DFT results

## Co2Pt (Pnma), (100) surface, 7.7 Å film
DFT-LDA results
magnetic moment: 1.3 μ_B/atom

## Ni3Co (P63/mmc)
r2SCAN meta-GGA results
magnetic moment: 1.1 μ_B/atom
lab value: Co0.25Ni0.75 (alloy, fcc, Fm-3m): saturation moment per atom = 0.876 μB (298 K)

## MoCo8(001) slab (I4/mmm), 3.5 Å thin film
BEEF-vdW results
remark: doubtful
magnetic moment: 1.3 μ_B/atom

## HfZrVSe6 (R3)
MS-B86bl results
magnetic moment: 0.1 μ_B/atom

## Zr3Fe2Ir(110) slab (P4/mmm), 6.8 Å thin film
HSE06 hybrid DFT results
magnetic moment: 0.6 μ_B/atom

## CrIr(101) slab (P4/mmm), 10.7 Å thin film
LDA (VWN) results
magnetic moment: 0.0 μ_B/atom

## Ti2Cr2CN3 (R-3m)
DFT (PBEsol) results
magnetic moment: 0.4 μ_B/atom

## FePt3Ni4 (Immm), (010) surface, 5.6 Å film
HSE06 hybrid DFT results
magnetic moment: 1.0 μ_B/atom

## Fe6Co(11-20) slab (R-3), 5.2 Å thin film
r2SCAN meta-GGA results
magnetic moment: 2.7 μ_B/atom

## MgNi5, (010) thin film, approximately 11 Å thick, with Au on the outermost Ni sites
mBEEF results
magnetic moment: 0.2 μ_B/atom

## VO (R-3m), (11-20) surface, 5.3 Å film
r2SCAN meta-GGA results
remark: doubtful
magnetic moment: 0.0 μ_B/atom

## Rb2VSe5(001) slab (C2), 4.9 Å thin film
HISS results
remark: not the ground state
magnetic moment: 0.1 μ_B/atom

## Co4Pt4NiRh5 (Pm)
BEEF-vdW results
magnetic moment: 0.8 μ_B/atom

## Ca3Co4Ga2 (C2/m)
r2SCAN+SOC results
magnetic moment: 0.4 μ_B/atom

## SrMnF6(11-20) slab (R-3m), 10.7 Å thin film
HSE06 hybrid DFT results
magnetic moment: 0.4 μ_B/atom

## Co2PtNi2Al5(101) slab (P4/mmm), 8.3 Å thin film
DFT (PBEsol) results
magnetic moment: 0.1 μ_B/atom

## ZrCrTa2C4 (C2/m)
HSEsol results
magnetic moment: 0.3 μ_B/atom

## Na2Li2IrO4(001) slab (C2/m), 6.0 Å thin film
r2SCAN+rVV10 results
magnetic moment: 0.1 μ_B/atom

## VSiO3(001) slab (C2/c), 5.0 Å thin film
HSE06 hybrid DFT results
remark: not the ground state
magnetic moment: 0.4 μ_B/atom

## CoPd3(100) slab (I4/mmm), 3.8 Å thin film
DFT (PBEsol) results
magnetic moment: 0.8 μ_B/atom

## PuOI (P4/nmm)
HSE06 hybrid DFT results
magnetic moment: 1.7 μ_B/atom

## VPd3 (Pm-3m)
HSE06 hybrid DFT results
magnetic moment: 0.5 μ_B/atom

## WMn2Si(110) slab (Fm-3m), 4.1 Å thin film
DFT (PBEsol) results
magnetic moment: 0.5 μ_B/atom

## TiMnFePt (F-43m)
DFT-LDA results
magnetic moment: 1.2 μ_B/atom

## V6WO12 (R-3)
HSE06 hybrid DFT results
magnetic moment: 0.6 μ_B/atom

## Zn2Ge3O8, (100) thin film, ca. 10 Å thick, in the ordered crystal's own setting, outermost Zn sites occupied by Cu
r2SCAN meta-GGA results
magnetic moment: 0.1 μ_B/atom

## Na2MoCl6 (P-31m)
DFT-LDA results
magnetic moment: 0.2 μ_B/atom

## MgLaCu2, (10-10) film, about 8 Å thick, with Co for the outermost Cu
r2SCAN meta-GGA results
magnetic moment: 0.3 μ_B/atom

## uranium diarsenide (UAs2) (Pnma)
DFT (PBEsol) results
magnetic moment: 0.7 μ_B/atom

## Fe5AgPt3Ni (Pmm2)
DFT (PBEsol) results
magnetic moment: 1.6 μ_B/atom

## USbTe (P4/nmm), (100) surface, 6.4 Å film
HSE06 hybrid DFT results
magnetic moment: 0.8 μ_B/atom

## LiCeCu2P2(11-20) slab (P-3m1), 7.9 Å thin film
optPBE-vdW results
magnetic moment: 0.2 μ_B/atom